gas-phase EI fragmentation WO2(OH) + e⁻ → [WO(OH)]⁺ + O + 2e⁻
functional: PBE0-D3(BJ)//ωB97X-D3(BJ)
remark: not checked against measurements
E_th (thermochemical, 0 K): 15.14 eV

free-standing (-101) slab of monoclinic (P21/c) Hf0.5Zr0.5O2 with 8 cation layers, alternating Hf/Zr layers, coverage of 3 H2O per 35 Å² surface cell on each side
functional: r2SCAN+rVV10
remark: not checked against measurements; sensitive to the arrangement of H; the k-mesh can miss a band edge
electron affinity E_vac − E_C (bulk E_C, avg. of both faces): 2.08 eV